{"compound": "Hf3InN4", "space_group": "#221", "system": "substitutional zirconium impurity at the hafnium site, 1 in 24", "method": "DFT-PBE", "remark": "doubtful", "average DOS within approximately ±0.4 eV of the Fermi level [states/eV per atom]": 0.346}